First-principles data

compound & space group & system & theory & first-shell Pt bond distance (max.) [Å] & ε$_{⊥}$ (normal to the (100) plane) [%] \\
\hline
ZrSc$_{2}$Pt$_{3}$Pd$_{3}$In$_{3}$ & Imm2, No. 44 & (100)-plane biaxial strain: -1% & r2SCAN & 2.864 & 1.004 \\